According to r2SCAN, AgIn8Bi2 in C2/m has a bulk modulus B of 36 GPa. At the r2SCAN level, ordered Ga₀.₇Al₀.₃ in C2/m shows a bulk modulus B of 66 GPa. At the r2SCAN+U level, CsCeMnO₃ (cesium cerium manganese oxide) in Cmcm shows a bulk modulus B of 44 GPa. According to r2SCAN, Ti₆Ga₂N (titanium gallium nitride) in P4/mmm has a bulk modulus B of 142 GPa. At the r2SCAN level, NaSr₃IrO₆ (sodium strontium iridium oxide) in R-3c shows a bulk modulus B of 105 GPa. At the r2SCAN+U level, Ti₁₉O₃₀ (titanium oxide) in P1 shows a bulk modulus B of 179 GPa. According to r2SCAN, intermetallic CaLa₂In₃ in P-3m1 has a bulk modulus B of 47 GPa. At the r2SCAN level, ScAlSi₂ (scandium aluminum silicide) in I-4m2 shows a bulk modulus B of 101 GPa. At the r2SCAN level, SrGe₂P₂ in P4₂mc shows a bulk modulus B of 56 GPa. According to r2SCAN, SrIr3Zn2 in P6/mmm has a bulk modulus B of 160 GPa. At the r2SCAN+U level, Ba₂Fe₂O₅ (barium iron oxide) in C2/c shows a bulk modulus B of 79 GPa. According to r2SCAN+U, ZnMn11O16 in C222 has a bulk modulus B of 145 GPa. At the r2SCAN level, intermetallic Sr₂AgAu₃Ga₄ in P-4m2 shows a bulk modulus B of 75 GPa. According to r2SCAN, intermetallic Sc₃Pd₄Zn₂ in C2/m has a bulk modulus B of 114 GPa. According to r2SCAN, YSc2P3 in P-3m1 has a bulk modulus B of 97 GPa. According to r2SCAN, Sc₅Au₂Sb (scandium gold antimonide) in I4/mcm has a bulk modulus B of 81 GPa. According to r2SCAN+rVV10, LaMnSb₂ (lanthanum manganese antimonide) in P4/nmm has a bulk modulus B of 66 GPa. According to r2SCAN, NbV₂C₂ (niobium vanadium carbide) in R-3m has a bulk modulus B of 243 GPa. At the r2SCAN+U level, BaTi11O20 in P-1 shows a bulk modulus B of 157 GPa. According to r2SCAN, intermetallic Nb₆VMo₅ in Immm has a bulk modulus B of 206 GPa. At the r2SCAN+rVV10 level, Te in R-3m shows a bulk modulus B of 25 GPa. Experimentally, Te (P3121) has a bulk modulus of 23 GPa (298 K, isothermal). At the r2SCAN level, intermetallic LaYNi₂ in Amm2 shows a bulk modulus B of 67 GPa. At the r2SCAN level, Mn4As3P in Pmm2 shows a bulk modulus B of 71 GPa. At the r2SCAN level, intermetallic Ti₂Ni₃Zn in P-3m1 shows a bulk modulus B of 172 GPa. At the r2SCAN level, intermetallic Ca₂CoIr₃Ga₄ in P-4m2 shows a bulk modulus B of 115 GPa. According to r2SCAN+rVV10, SnF₄ (tin fluoride) in Cmmm has a bulk modulus B of 41 GPa. At the r2SCAN level, AgMgVO4 in I-4 shows a bulk modulus B of 61 GPa. According to r2SCAN, intermetallic ZrNi₂ZnAl₄ in I4/mmm has a bulk modulus B of 130 GPa. At the r2SCAN+rVV10 level, Ba₃Al₂As₄ (barium aluminum arsenide) in Pnma shows a bulk modulus B of 43 GPa. According to r2SCAN, Y₂Ni₄Ga₃Si (yttrium nickel gallium silicide) in P-4m2 has a bulk modulus B of 127 GPa. According to r2SCAN, intermetallic ScAgGa₂ in P4/mmm has a bulk modulus B of 90 GPa. At the r2SCAN level, intermetallic Zr₂Ir₃In₂ in R-3m shows a bulk modulus B of 162 GPa.